LAK on r²SCAN geometries run on amorphous InGaZnO4 (cooled at 3 K/ps), O atom (of a hydroxyl; neighbours Zn at 1.96 Å (which has 4 O), Zn at 2.01 Å (5 O); H at 0.968 Å; 0.97 Å from the defect) at an O vacancy holding two H (charge +2; as one H on metal and a hydroxyl; the missing O was bonded to 1 In, 1 Ga and 1 Zn; nearest metals In at 2.0 Å, Ga at 2.0 Å, Zn at 2.5 Å, Zn at 2.9 Å and Ga at 2.9 Å) (remark: such values missed their lab check; a learned potential made the glass) finished: quadrupole coupling C_Q of ¹⁷O = -7.09 MHz, field-gradient asymmetry η = 0.16